Simulation summary

At the one-shot HSE06 on r²SCAN+rVV10 orbitals and geometries level, a free-standing (011) film of 8 cation layers cut from non-polar orthorhombic (Pbcn) ZrO2 (indexed on a 5.0 × 5.6 × 5.2 Å cell, with 3 H2O taken up on each face per 38 Å² cell) (remark: not checked against measurements; the Pbcn crystal isn't quite a minimum; sensitive to the arrangement of H; the k-mesh can miss a band edge) shows a bulk-referenced EA on the higher-vacuum-level side of the slab of 1.29 eV and an Eea relative to the bulk conduction-band edge (face with the lower vacuum energy) of 0.77 eV.
At the r²SCAN+rVV10 level, a free-standing (-111) film of 2 cation layers cut from monoclinic (P21/c) Hf0.5Zr0.5O2 (Hf and Zr in alternate planes, with 4 × (O replaced by 2 F) on each face per 44 Å² cell) (remark: not checked against measurements; it may have no barrier to the lower form; only metastable; the k-mesh can miss a band edge) shows a bulk-referenced EA on the higher-vacuum-level side of the slab of 5.95 eV and an Eea relative to the bulk conduction-band edge (face with the lower vacuum energy) of 5.41 eV.
At the r²SCAN+rVV10 level, an unsupported (101) nanosheet comprising 5 cationic layers of t-HfO2 (P42/nmc) (Miller indices referred to a 3.6 × 3.6 × 5.2 Å cell, under -3% biaxial strain, clean surfaces) (remark: not checked against measurements; the k-mesh can miss a band edge) shows an Eea relative to the bulk conduction-band edge (mean of both sides) of 2.51 eV.